Within HSE, Ir replacing Al in ordered Sc0.125Al0.875N [No. 8] (ordered compound, not a random alloy, Wyckoff site 2a, 4 × N at d_avg = 1.91 Å, Δμi = 0 for every element i (relative to the pure element)) (remark: a hybrid suits this metal reservoir poorly; not checked against measurements) is found to have a defect formation energy E^f for a mid-gap Fermi level of 6.76 eV, a ground-state defect charge for EF − EV = Eg/2 of 0.00 e, a formation energy (charge +2, Fermi level at VBM) of 2.83 eV, a formation energy (charge +1, Fermi level at VBM) of 4.38 eV, a formation energy (charge 0, Fermi level at VBM) of 6.76 eV and a formation energy (charge -1, Fermi level at VBM) of 9.98 eV.
Cu replacing Ga in ordered Ga0.875Al0.125As [No. 216] (ordered compound, not a random alloy, Wyckoff site 4a, 4 × As at d_avg = 2.46 Å, Δμi = 0 for every element i (relative to the pure element)) was studied in rev-vdW-DF2 with HSE06 band edges (remark: not checked against measurements), where its defect formation energy E^f for a mid-gap Fermi level equals 1.39 eV and its ground-state defect charge for EF − EV = Eg/2 equals -2 e.
Within rev-vdW-DF2 with HSE06 band edges, B on S's site in Zn4SeS3 [P-43m] (an ordered alloy, with the pure elements as reservoirs) (remark: not checked against measurements) is found to have a defect formation energy E^f for a mid-gap Fermi level of 5.50 eV and a ground-state defect charge for EF − EV = Eg/2 of -1 e.
P on S's site in zinc-blende ZnS [F-43m] (with the pure elements as reservoirs) was studied in r2SCAN with HSE06 band edges (remark: not checked against measurements), where its defect formation energy E^f for a mid-gap Fermi level equals 2.01 eV and its ground-state defect charge for EF − EV = Eg/2 equals -1 e.
Within HSE, Zn replacing Cd in ordered Mg0.75Cd0.25Te [No. 215] (ordered alloy, elemental reference states for all atomic chemical potentials) (remark: not checked against measurements) is found to have a defect formation energy E^f for a mid-gap Fermi level of -0.01 eV, a ground-state defect charge for EF − EV = Eg/2 of 0.00 e and a formation energy (charge 0, Fermi level at VBM) of -0.01 eV.
Within rev-vdW-DF2 with HSE06 band edges, Sb on In's site in InAlP2 [P-4m2] (with the pure elements as reservoirs) (remark: not checked against measurements) is found to have a defect formation energy E^f for a mid-gap Fermi level of 2.05 eV and a ground-state defect charge for EF − EV = Eg/2 of 1 e.
Y replacing Ga in ordered Ga0.25Al0.75P [No. 215] (ordered alloy, elemental reference states for all atomic chemical potentials) was studied in rev-vdW-DF2 with HSE06 band edges (remark: not converged with the cell's size; not checked against measurements), where its defect formation energy E^f for a mid-gap Fermi level equals -0.25 eV and its ground-state defect charge for EF − EV = Eg/2 equals 0.00 e.
Within r2SCAN+rVV10 with HSE06 band edges, W replacing Ge in ordered GeSe0.25S0.75 [No. 2] (ordered alloy, 2i site, 3 S neighbors at 2.44 Å on average, most favorable growth conditions for the defect, Δμ_W = -1.54 eV, Δμ_Ge = 0 eV relative to the elements) (remark: not checked against measurements) is found to have a defect formation energy E^f for a mid-gap Fermi level of 3.35 eV.
Within HSE, interstitial Ta in luzonite Ga3AlAs4 [P-43m] (an ordered alloy, with the pure elements as reservoirs) (remark: a lower state may be missing; a hybrid suits this metal reservoir poorly; not checked against measurements) is found to have a defect formation energy E^f for a mid-gap Fermi level of 3.72 eV, a ground-state defect charge for EF − EV = Eg/2 of 2 e, a formation energy (charge +2, Fermi level at VBM) of 2.05 eV, a formation energy (charge +1, Fermi level at VBM) of 2.96 eV and a formation energy (charge 0, Fermi level at VBM) of 4.27 eV.
Ge replacing In in ordered In0.25Al0.75P [No. 215] (ordered alloy, elemental reference states for all atomic chemical potentials) was studied in r2SCAN with HSE06 band edges (remark: not checked against measurements), where its defect formation energy E^f for a mid-gap Fermi level equals 0.67 eV and its ground-state defect charge for EF − EV = Eg/2 equals 1 e.
Vanadium (V, which isn't a vacancy) on As's site in monoclinic As2Se3 [P21/c] (on the 4e site with 3 Se neighbours at a mean 2.42 Å, with the pure elements as reservoirs) was studied in rev-vdW-DF2 with HSE06 band edges (remark: not checked against measurements), where its defect formation energy E^f for a mid-gap Fermi level equals -0.19 eV and its ground-state defect charge for EF − EV = Eg/2 equals 0.00 e.
Within rev-vdW-DF2 with HSE06 band edges, Ru in an interstitial position in Al7BN8 [No. 8] (ordered alloy, elemental reference states for all atomic chemical potentials) (remark: a lower state may be missing; not checked against measurements) is found to have a defect formation energy E^f for a mid-gap Fermi level of 5.01 eV and a ground-state defect charge for EF − EV = Eg/2 of 0.00 e.